First-principles data

r2SCAN on r2SCAN+rVV10 geometries gives a Zr atom (in C6H18N3O3Zr; bonded to 3 N, and to 2 O of the surface) of the adsorbed product of the step O-Zr(NMe2)3* + O3 → O-Zr(NMe2)2(NMeCH2-OOOH)* (earlier: Zr(NMe2)4 binds at O-H and loses NMe2 as HNMe2) on SiO2(101) (α-cristobalite, single SiOH: 4.9 nm⁻²) (adsorbate coverage of 0.61 per nm²) (remark: the product may have lower forms) a Q_Bader of Zr (ground state) of 2.48 e, a net Bader charge of the core-ionized zirconium atom, core-hole charge included of 2.42 e and a Bader electron gain ΔN of the adsorbate in response to core ionization (overestimates the transferred charge) of 0.24. r2SCAN meta-GGA gives the C_O-C_O associate in monoclinic ZrO2 (charge 0, on the O site with 4 Zr at 2.15 to 2.27 Å and the O site with 3 Zr at 2.05 to 2.16 Å, atom: Zr with 5 O at 2.03 to 2.45 Å and 2 C at 2.16 to 2.21 Å, 2.2 Å from the defect) a QTAIM atomic charge of Zr in the ground state of 2.42 e and a Zr Bader charge variation ΔQ with respect to the perfect lattice of -0.24 e. r2SCAN meta-GGA gives the Ti_Hf-C_O associate in ordered Hf0.5Zr0.5O2 (space group Pc, No. 7) (polar orthorhombic phase, Hf and Zr in alternate (001) planes, charge -2, on the O site with 2 Hf at 2.12 to 2.24 Å and 2 Zr at 2.15 to 2.26 Å, atom: Zr with 6 O at 2.09 to 2.27 Å and 1 C at 2.16 Å, 2.2 Å from the defect) a QTAIM atomic charge of Zr in the ground state of 2.50 e and a Zr Bader charge variation ΔQ with respect to the perfect lattice of -0.17 e. r2SCAN meta-GGA predicts that the Zr_Hf-N_O associate in monoclinic HfO2 (space group P2_1/c, No. 14) (charge -1, on the O site with 4 Hf at 2.14 to 2.25 Å, atom: Zr with 6 O at 2.06 to 2.28 Å and 1 N at 2.17 Å, part of the defect) has a QTAIM atomic charge of Zr in the ground state of 2.61 e.